With r2SCAN+rVV10, we obtain for pyrite-type magnesium peroxide a shear modulus of elasticity of 95 GPa and a tensile modulus of 234 GPa. Calculations on a tetragonal CaTh2Ge2(210) slab (P4/mbm) with DFT (r2SCAN) yield an E_surf of 1.14 J/m^2. With DFT (r2SCAN), we obtain for the (110) surface of Rb4TiO4 (C2/c) (remark: perhaps lowered by a distortion) an E_surf of 0.36 J/m^2. With the study of a defect in HSE06 (with r2SCAN's lattice and size correction), we obtain for a Te-on-N substitution in tetragonal CaGeN2 (I-42d) a HSE06 tellurium donor ionization energy of 0.81 eV, a defect acceptor ionization energy EA − EV calculated with HSE06 of 3.24 eV and a min(ET − EV, EC − ET) for the deepest defect level in HSE06 of 0.81 eV. With r2SCAN+rVV10, we obtain for tetragonal Ag2NiFeSe4 (I-4) a shear modulus of elasticity of 11 GPa and a tensile modulus of 32 GPa. With DFT (PBEsol), we obtain for trigonal LuCuS2 (P3m1) a shear modulus of elasticity of 40 GPa and a tensile modulus of 104 GPa. With DFT (r2SCAN), we obtain for trigonal Th5Be4Ga2Si5 (P3m1) a total magnetic moment per atom of 0.00 μB/atom. With r2SCAN+rVV10, we obtain for a monoclinic IrSiS(100) slab (P21/c) an E_surf of 1.45 J/m^2. Calculations on a trigonal Er2CoSbI2(10-14) slab (P3m1) (treated as non-magnetic) with r2SCAN+rVV10 (remark: perhaps lowered by a distortion) yield an E_surf of 0.62 J/m^2. With r2SCAN+rVV10, we obtain for tetragonal BaLaSbO (P4/nmm) an E_f of -2.30 eV atom⁻¹. With G0W0@r2SCAN (with r2SCAN's spin-orbit coupling added), we obtain for monoclinic Sn2TeI2 (P21/m) a computed smallest direct gap from G0W0 with spin-orbit coupling of 1.59 eV and a computed G0W0+SOC direct–fundamental gap difference of 0.03 eV. Calculations on tetragonal BaSr2Ti2O7 (I4/mmm) with hybrid DFT (HSE06) yield a computed minimum direct band gap of 3.57 eV and a computed band gap with SOC of 3.37 eV.